DFT results

Ni2Rh3Si3 (Pbam); r2SCAN; net spin moment 0.00 μB per atom
Cd2ZnBeSe4 (Pmn2_1, No. 31); r2SCAN; net spin moment 0.00 μB per atom
FeMoO4 (P2/c); r²SCAN+U; net spin moment 0.00 μB per atom
CaYO2 (P4/mmm); PBEsol; net spin moment 0.00 μB per atom
AcNiC2 (P4_1, No. 76); r2SCAN; net spin moment 0.00 μB per atom
TlLa15In15RhO48 (P1, No. 1); HSE06; net spin moment 0.00 μB per atom
Sc3O4F (Cc, No. 9); r2SCAN; net spin moment 0.00 μB per atom
Zr5InBi3 (P6_3/mcm, No. 193); r2SCAN; net spin moment 0.00 μB per atom
PbLa7Cu16O32 (P1, No. 1); HSE06 (remark: the magnetic order is undecided); net spin moment 0.02 μB per atom
CsMgScSe3 (Cmcm, No. 63); r²SCAN+rVV10; net spin moment 0.00 μB per atom
KRh14Te2 (P4/mmm, No. 123); r²SCAN+rVV10; net spin moment 0.00 μB per atom
Ag2Pd2O7 (Pmmm, No. 47); r2SCAN; net spin moment 0.06 μB per atom
Sc5Ge2S3 (Cmmm, No. 65); r2SCAN; net spin moment 0.00 μB per atom
Cd3Al2Si3O12 garnet; r2SCAN; net spin moment 0.00 μB per atom
KLaMgTeO6 (I-4, No. 82); r2SCAN; net spin moment 0.00 μB per atom
Cs2LiGaAs2 (P-4m2); HSE06+D3; net spin moment 0.00 μB per atom